Simulation summary

When Sb_Si in Si2N2O (Cmc21, No. 36) (M_tot = 1 μ_B at q = -2, M_tot = 0 μ_B at q = -3, metastable state at q = -2) is calculated with r2SCAN (remark: one charge is never the lowest (negative U); the same atoms are lower as another defect), the mass-weighted displacement ΔQ between the charge states (-2/-3) is 3.05 amu^½ Å and the largest displacement of an atom between the charge states (-2/-3) is 0.46 Å.

When Ti_W in 2H-WSe2 (P63/mmc, No. 194) (net magnetization 1 μB (q = -1), 0 μB (q = -2)) is calculated with DD-r²SCAN (remark: an unsure charge correction), the mass-weighted displacement ΔQ between the charge states (-1/-2) is 0.78 amu^½ Å and the largest displacement of an atom between the charge states (-1/-2) is 0.02 Å.

When Vac_O in zircon-type ZrSiO4 (net magnetization 0 μB (q = 0), 1 μB (q = -1)) is calculated with r2SCAN, the mass-weighted displacement ΔQ between the charge states (0/-1) is 1.60 amu^½ Å and the largest displacement of an atom between the charge states (0/-1) is 0.13 Å.

We ran HISS on B on Si's site next to Ga on Si's site in diamond cubic Si (Fd-3m) (net spin 1 μB at charge -1 and 0 μB at charge -2) (remark: the pair isn't bound at some charges) and found that its mass-weighted displacement ΔQ between the charge states (-1/-2) is 1.83 amu^½ Å and its largest displacement of an atom between the charge states (-1/-2) is 0.18 Å.

We ran DD-r²SCAN on P_i in zinc blende InP (F-43m, No. 216) (net magnetization 0 μB (q = +1), 1 μB (q = 0)) and found that its mass-weighted displacement ΔQ between the charge states (+1/0) is 15.61 amu^½ Å and its largest displacement of an atom between the charge states (+1/0) is 1.27 Å.

When N_O in hafnon (HfSiO4) (net magnetization 1 μB (q = +4), 2 μB (q = +3)) is calculated with HISS (remark: it has rearranged away from the named sites; the same atoms are lower as another defect; one charge is never the lowest (negative U); the spin is unsure), the mass-weighted displacement ΔQ between the charge states (+4/+3) is 10.21 amu^½ Å and the largest displacement of an atom between the charge states (+4/+3) is 1.23 Å.

When Zn_Sn in cassiterite (SnO2) (net magnetization 2 μB (q = 0), 1 μB (q = -1)) is calculated with r2SCAN (remark: the same atoms are lower as another defect), the mass-weighted displacement ΔQ between the charge states (0/-1) is 0.71 amu^½ Å and the largest displacement of an atom between the charge states (0/-1) is 0.03 Å.

When Hf-site In near the a-HfO2/a-InGaZnO4 interface (6-coordinated site (all O) in amorphous HfO2, 1.5 Å away from interface 1) is calculated with HSE06 (remark: one site in one model; includes a wider rearrangement of the stack; involves a charge at which the stack's own anions bond to each other; not converged with the cell's size; this method missed its lab check; includes rebonding), the mass-weighted displacement ΔQ between the charge states (+1/-1) is 35.2 amu^½ Å.

When the (N_O + N_O) complex in monoclinic HfO2 (O sites: CN = 4 to Hf, d_avg = 2.20 Å, and CN = 4 to Hf, d_avg = 2.20 Å, M = 1 μB (q = -1), 0 μB (q = -2), metastable at q = -2) is calculated with HSE06 (remark: one charge is never the lowest (negative U); the pair isn't bound at some charges), the mass-weighted displacement ΔQ between the charge states (-1/-2) is 2.86 amu^½ Å and the largest displacement of an atom between the charge states (-1/-2) is 0.11 Å.

We ran HSE06 on the (Hf_Al + H_i) complex in corundum (Al2O3) (net magnetization 0 μB (q = 0), 1 μB (q = -1)) and found that its mass-weighted displacement ΔQ between the charge states (0/-1) is 1.08 amu^½ Å and its largest displacement of an atom between the charge states (0/-1) is 0.10 Å.

When V_N near the Al0.5Ga0.5N/GaN(0001) interface, with the Al0.5Ga0.5N pseudomorphic (d = 1.6 Å from interface 1 into GaN, (0001) Ga-face of GaN abutting Al0.5Ga0.5N, NN: 4 Ga) is calculated with HSE06 (remark: one site in one model; this method missed its lab check), the mass-weighted displacement ΔQ between the charge states (+3/+1) is 7.5 amu^½ Å.

When Zn_Y in cubic Y2O3 (Ia-3, No. 206) (on Y bonded to 6 O at 2.28 Å on average, magnetization 2 μB per cell at charge +1 and 1 μB per cell at charge 0) is calculated with HSE06 (remark: the same atoms are lower as another defect), the mass-weighted displacement ΔQ between the charge states (+1/0) is 2.76 amu^½ Å and the largest displacement of an atom between the charge states (+1/0) is 0.18 Å.